r²SCAN+rVV10 with HSE06 band edges run on bismuth oxyselenide (Bi2O2Se) [C2/c, no. 15], lead substituting for bismuth (PbBi), under the most favorable growth conditions for the defect finished: defect formation energy E^f for a mid-gap Fermi level = 0.61 eV
r2SCAN run on baddeleyite (zirconia), silicon–fluorine defect pair (Si_Zr–F_i) (remark: Si_Zr–F_i can rearrange into a lower defect; F_i can rearrange into a lower defect) finished: complex binding energy (> 0 is attractive) for (Si_Zr-F_i)′ formed from Si_Zr^{×} + F_i′ = 0.65 eV
r²SCAN+U run on Fe0.25Ni0.75CO3 [R-3c, no. 167], random mixed crystal finished: average Ni–O bond length = 2.08 Å, average Fe–O bond length = 2.13 Å
r2SCAN run on MgZnSeS [R3m], neutral Se vacancy, Se-rich finished: defect formation energy without geometry optimisation = 4.65 eV, total moment difference (final − initial) = 0.0 μ_B